At the r2SCAN+rVV10 level, C₇H₄FO₅PZn₂ (#14) shows an average Bader volume of Zn of 9.7 Å3, an average Bader volume of H of 6.6 Å3, an average Bader volume of C of 11.0 Å3, an average Bader volume of P of 3.4 Å3, an average Bader volume of O of 15.9 Å3 and an average Bader volume of F of 13.4 Å3.
At the r2SCAN+U level, SrCu₃Hf₄O₁₂ (strontium copper hafnium oxide) (#204) shows an average Bader volume of Sr of 14.8 Å3, an average Bader volume of Cu of 10.4 Å3, an average Bader volume of Hf of 9.8 Å3 and an average Bader volume of O of 12.4 Å3.
At the r2SCAN+rVV10 level, Th₂AmAs₃ (thorium americium arsenide) (#71) shows an average Bader volume of Th of 23.5 Å3, an average Bader volume of Am of 22.4 Å3 and an average Bader volume of As of 30.8 Å3.
According to r²SCAN, La₆Sn₃N₂ (lanthanum tin nitride) (#139) has an average Bader volume of La of 24.7 Å3, an average Bader volume of Sn of 49.0 Å3 and an average Bader volume of N of 17.4 Å3.
According to r²SCAN, CaNi12P6 (R-3m) has an average Bader volume of Ca of 14.8 Å3, an average Bader volume of Ni of 11.5 Å3 and an average Bader volume of P of 14.3 Å3.
According to r2SCAN+U, CuO (copper oxide) (#87) has an average Bader volume of Cu of 11.1 Å3 and an average Bader volume of O of 11.8 Å3.
At the r²SCAN level, CaLa₂NpN₄ (calcium lanthanum neptunium nitride) (#42) shows an average Bader volume of Ca of 13.2 Å3, an average Bader volume of La of 19.5 Å3, an average Bader volume of Np of 18.6 Å3 and an average Bader volume of N of 16.6 Å3.
According to r²SCAN, U₂W₃Si₄ (uranium tungsten silicide) (#14) has an average Bader volume of U of 19.2 Å3, an average Bader volume of W of 16.9 Å3 and an average Bader volume of Si of 15.5 Å3.
At the r²SCAN level, the Pd-Pt-Zn compound Pd₄Pt₅Zn₂ (#12) shows an average Bader volume of Pd of 14.6 Å3, an average Bader volume of Pt of 16.6 Å3 and an average Bader volume of Zn of 10.6 Å3.
According to r2SCAN+U, K2YPuO6 (Fm-3m) has an average Bader volume of K of 18.1 Å3, an average Bader volume of Y of 12.4 Å3, an average Bader volume of Pu of 12.8 Å3 and an average Bader volume of O of 15.2 Å3.
According to r2SCAN+rVV10, C₁₅H₁₁N₃O₃ (#9) has an average Bader volume of C of 10.8 Å3, an average Bader volume of H of 5.4 Å3, an average Bader volume of O of 16.3 Å3 and an average Bader volume of N of 11.9 Å3.
At the r²SCAN level, Sr₂Au₄GeSi₃ (#115) shows an average Bader volume of Sr of 18.0 Å3, an average Bader volume of Au of 24.8 Å3, an average Bader volume of Ge of 18.2 Å3 and an average Bader volume of Si of 16.8 Å3.
According to r²SCAN, the Ca-Sc-Pd-Ga compound CaScPd₂Ga₂ (#164) has an average Bader volume of Ca of 14.6 Å3, an average Bader volume of Sc of 10.9 Å3, an average Bader volume of Pd of 25.6 Å3 and an average Bader volume of Ga of 20.1 Å3.
According to r²SCAN, Zr₆B₂CS₃ (#12) has an average Bader volume of Zr of 13.1 Å3, an average Bader volume of B of 16.9 Å3, an average Bader volume of C of 15.7 Å3 and an average Bader volume of S of 22.0 Å3.
At the r2SCAN+rVV10 level, C10H16MoN6 (P-1) shows an average Bader volume of Mo of 16.2 Å3, an average Bader volume of C of 7.3 Å3, an average Bader volume of N of 12.7 Å3 and an average Bader volume of H of 6.8 Å3.
According to r²SCAN, K₃LiPd₂O₆ (potassium lithium palladium oxide) (#12) has an average Bader volume of K of 15.8 Å3, an average Bader volume of Li of 3.1 Å3, an average Bader volume of Pd of 11.7 Å3 and an average Bader volume of O of 12.6 Å3.